Crystal; Theory; Remark; Result
DyH₂(111) on top of cubic GaN(110); r2SCAN+rVV10; this method failed a lab check: work of separation; ideal work of separation (W_sep) 2.15 J m-2
GaN with an a-Al₀.₆Nb₀.₄O₁.₉ overlayer; r2SCAN with hybrid band edges; "a learned potential made the glass; this method failed a lab check: barrier for electrons"; ΔE_c (Al₀.₆Nb₀.₄O₁.₉ minus GaN) 1.51 eV
HfS₃(001) deposited on cubic C(100), lattice match 3; r2SCAN+rVV10 with HSE06 band edges; -; "valence-band offset (HfS₃ minus C) -0.529 eV; conduction-band offset (HfS₃ minus C) -3.90 eV"
R-3m CuAlO2(01-12) on Pm-3m CsBr(110); r2SCAN+rVV10; -; "ideal work of separation (W_sep) 0.591 J m-2; shortest interfacial contact distance 2.84 Å; interface dipole 1.08 eV"
BaO₂(001) on top of Ba₄As₂O(001), lattice match 2; r2SCAN+rVV10; -; "ideal work of separation (W_sep) 0.753 J m-2; shortest interfacial contact distance 1.86 Å; interface dipole 0.0911 eV"
Hf(101̄1) on top of Hf₅Te₄(110); r2SCAN+rVV10; -; "ideal work of separation (W_sep) 2.07 J m-2; shortest interfacial contact distance 2.75 Å; contact potential difference Φ(Hf) − Φ(Hf₅Te₄) 0.658 eV"
Ni(001) on In2O3(11−20) (corundum structure); r2SCAN+rVV10; -; equilibrium interfacial distance d_0 1.29 Å
RbO(011) on top of Si(111); r2SCAN+rVV10; -; shortest interfacial contact distance 3.50 Å